First-principles data

Formula; Symmetry; Case; Method; Remark; Result; experimental value
hexagonal Ta2Co3Si; P6_3/mmc, hexagonal; -; r²SCAN; -; bulk modulus K 268 GPa; -
monoclinic C2H4O2SSe; Pc, monoclinic; -3% uniaxial strain along [010]; HSE06+D3; doubtful; hole effective mass mh* harmonically averaged over directions 1.638 m₀; -
monoclinic FeNb2TeS5; Cm, monoclinic; -; r²SCAN+rVV10; -; "average DOS within approximately ±0.2 eV of the Fermi level 0.173 states/eV per atom; largest atomic spin magnetic moment 2.516 Bohr magnetons"; -
triclinic SrC2; P-1, triclinic; started as P-1 (form 2); GGA-PBEsol; -; calculated energy gap 1.64 eV; -
orthorhombic Mg2Hg3Se4Te; Imm2, orthorhombic; -; r²SCAN; doubtful: the gap is so narrow that the bands may be inverted; effective mass of electrons 0.06 m₀; -
cubic CuNb; Pm-3m, cubic; on the lattice of CuZr; LDA (VWN); -; calculated energy gap 0.00 eV; -
tetragonal YHfNi2; P4/mmm, tetragonal; -; MACE-MPA-0 (machine-learned potential); -; "Hill-averaged shear modulus GH 31.55 GPa; polycrystalline Young's modulus (Hill) 85.29 GPa; elastic modulus C11 164.5 GPa; elastic modulus C12 75.34 GPa; elastic modulus C13 53.93 GPa; elastic modulus C33 167.4 GPa"; -
elpasolite Cs2NaScCl6; -; -1% biaxial strain in the (001) plane; GGA-PBEsol; -; atomic volume 27.8 Å³ per atom; -
C3H5ClN2S; P21/c; -; r²SCAN+D3(BJ); doubtful; effective mass of electrons 4.62 m₀; -
trigonal Cs2La2SSe3; P3m1, trigonal; -; optPBE-vdW; -; bulk modulus K 34 GPa; -
spinel ZnGa2O4; Fd-3m; +0.5% biaxial strain in the (001) plane; HSE; -; "density ρ 6.103 g/cm³; nearest-neighbor distance averaged over all atoms 1.986 Å; minimum first-shell coordination distance d_min of Zn 1.985 Å; maximum first-shell Zn–neighbour separation r_max 1.985 Å; strain perpendicular to the (001) plane -0.541 %"; unstrained ZnGa2O4 (Fd-3m): density = 6.1544 g/cm³
orthorhombic Sr4SSe3; Cmmm, orthorhombic; -; r²SCAN; -; bulk modulus K 47 GPa; -